Simulation summary

Sb2S2Te [I41md, tetragonal]; DFT-PBEsol; ⟨dNN⟩: 2.582 Å; a-axis lattice constant: 6.667 Å; c lattice constant: 13.16 Å; mean bond length between the Sb site and its 4 nearest neighbours: 2.745 Å
rutile GeO2, shear strain of +3% between the [110] and [001] directions; DFT-PBE; ⟨dNN⟩: 1.889 Å; minimum first-shell distance around O: 1.878 Å; first-shell O bond distance (max.): 1.950 Å
LiBr [Fm-3m, cubic], cell parameters taken from LiCl; DFT-PBEsol; ⟨dNN⟩: 2.530 Å; mean bond length between the Br site and its 6 nearest neighbours: 2.530 Å
ZnC2Se2 [Pc, monoclinic], +2.4% (010) biaxial strain, out-of-plane dimension fixed; DFT-PBEsol; ⟨dNN⟩: 1.817 Å; minimum first-shell distance around Zn: 2.128 Å; first-shell Zn bond distance (max.): 2.566 Å